According to r2SCAN meta-GGA, the (010) facet of α-LaB3O6 has an E_surf of 0.62 J/m².